Task: estimate the DFT-LDA result for the trigonal ordered Sn0.25Si0.75 (11-20) surface in P3m1 (4.1 Å thick hydrogen-passivated film) (remark: doubtful: it includes the strain energy of another functional's geometry).
Answer: surface energy relative to the bulk and H2 molecules 0.034 J/m²

Q: What does DFT (PBE) give for a neutral C interstitial in Zr2Al in I4/mcm (under -0.8% of biaxial strain in the (001) plane, 24-atom cell)?
A: The density of states within about 0.4 eV of the Fermi level is 0.941 states/eV per atom.

Q: What does PBE+D3 give for the rhombohedral ordered GaP0.8As0.2 (11-20) surface in R3m (d_slab = 7.8 Å)?
A: The computed band gap is 1.17 eV.
Experimentally, bulk GaP0.8As0.2 (alloy, F-43m) has a band gap of 2.06 eV (polycrystal, indirect, photovoltaic and luminescence).

Task: estimate the DFT-LDA result for SnGe3Se2Te2 in Cm.
Answer: mean electron mass 0.33 m_e

Task: estimate the DFT (PBEsol) result for monoclinic Al3Pd2 in C2/m ((11-20) biaxial strain, ε∥ = -1.5%).
Answer: density of states within about 0.4 eV of the Fermi level 0.248 states/eV per atom

Task: estimate the r2SCAN meta-GGA result for the neutral point defect Ga(As) (site 2 of 2) in monoclinic ordered Al1.5Ga1.5As2Bi in Cm (48-atom supercell, referenced to the pure elements) (remark: doubtful).
Answer: defect formation energy 2.15 eV

Task: estimate the DFT (PBE) result for a (111)-oriented film of CdLi (film thickness ~8 Å).
Answer: density of states within about 0.2 eV of the Fermi level 0.426 states/eV per atom

Q: What does DFT (PBEsol) give for the tetragonal CaN2 (100) surface in I4/mmm (d_slab = 7.1 Å)?
A: The work function is 2.53 eV.

Q: What does DFT (PBE) give for tetragonal ZnLi2OSe in P4/mmm?
A: The lattice constant a is 3.977 Å and the lattice constant c is 4.069 Å.

Q: What does DFT (PBE) give for a 2D slab of Bi3SbTe6?
A: The mean distance to the nearest neighbour is 2.991 Å, the height between the outermost atoms is 6.556 Å, the lattice constant a is 4.384 Å, the lattice constant b is 10.98 Å, the mean distance from Sb to its 3 nearest neighbours is 3.015 Å and the mean distance from Bi to its 3 nearest neighbours is 3.025 Å.

Task: estimate the DFT-LDA result for triclinic ordered Ta0.5Nb0.5MoAs4 in P1.
Answer: density of states within about 0.4 eV of the Fermi level 0.409 states/eV per atom and energy of mixing from NbMoAs4 and TaMoAs4 in the Cm structure -0.086 meV/atom

Q: What does r2SCAN meta-GGA give for the orthorhombic ordered Si0.5Sn0.5 (010) surface in Imm2 (11.1 Å thick hydrogen-passivated film)?
A: The electron affinity is 3.79 eV.

Task: estimate the revTPSS result for monoclinic InAgCl4 in C2/m (remark: doubtful: it includes the strain energy of another functional's geometry).
Answer: energy of formation -0.86 eV/atom

Task: estimate the revTPSS result for the rutile HfO2 (001) surface in P4_2/mnm (d_slab = 6.4 Å).
Answer: electron affinity 2.01 eV
In experiments on HfO2 (phase not stated), the electron affinity is 2.5 eV.

Task: estimate the DFT (PBE) result for the neutral point defect Se(W) (site 2 of 2) in hexagonal ordered W0.75Mo0.25Se2 in P-6m2 (36-atom supercell, referenced to the pure elements) (remark: doubtful: it includes the strain energy of another functional's geometry).
Answer: defect formation energy 4.73 eV

Q: What does TPSS give for the neutral point defect V(Si) (next to 4 Sn) in trigonal SnGeSi in P3m1 (24-atom simulation cell)?
A: The density of states within about 0.4 eV of the Fermi level is 0.201 states/eV per atom.

Q: What does DFT (PBE) give for the point defect Cl(S) (site 2 of 4) in trigonal Mg6S4SeTe in P3m1 (1/16 substitution) (remark: doubtful)?
A: The net spin moment of the cell is 0.395 μB and the largest spin moment on one atom is 0.009 μB.

Task: estimate the HSE06@PBE result for the point defect N(O) (next to 2 Ge and 1 Si) in tetragonal ordered Ge0.5Si0.5O2 in P-42_1m (dopant: N, 12.5%) (remark: doubtful).
Answer: computed widest gap near the Fermi level 2.429 eV

Task: estimate the PBE+D3(BJ) result for monoclinic Zn2MgSi3N6 in Cm.
Answer: mean electron mass 0.25 m_e

Q: What does r2SCAN meta-GGA give for a 2D slab of monoclinic ordered Sn0.5Ge0.5Sb2Te4 in P2/m (2-layer slab)?
A: The ionization energy is 4.64 eV.

Task: estimate the optB88-vdW result for the hexagonal Si2CGe (11-20) surface in P6_3mc (d_slab = 3.4 Å).
Answer: ionization energy 4.46 eV

Q: What does PET-OMat-S (machine-learned potential) give for TaP in P-6m2?
A: The energy of formation is -0.92 eV/atom.

Task: estimate the r2SCAN meta-GGA result for the point defect Mg(In) (4-fold site) in monoclinic In2S3 in Cc (dopant: Mg, 25%).
Answer: computed widest gap near the Fermi level 1.012 eV and computed gap between filled and empty levels 0.795 eV
Experimentally, undoped In2S3 (β, I41/amd) has a band gap of 2.1 eV (indirect).

Q: What does mBJ give for the neutral point defect V(Ta) in cubic TaKO3 in Pm-3m (35-atom simulation cell)?
A: The net spin moment of the cell is 5 μB and the largest spin moment on one atom is 0.683 μB.